{"formula": "wurtzite gallium(III) nitride", "case": "defect pair of substitutional Be on the Ga site and substitutional Sc on the Ga site, charge -1, atom: Be with 4 N at 1.79 to 1.88 Å, part of the defect", "xc": "r2SCAN ΔSCF", "remark": "such values missed their lab check, which had only other elements; functionals differ on Be's initial-state shifts", "initial-state contribution to the Be 1s core-level shift relative to substitutional Be on the Ga site in charge state -1 [eV]": -0.03, "core-hole screening contribution to the Be 1s binding-energy shift with respect to substitutional Be_Ga with charge -1 [eV]": 0.00}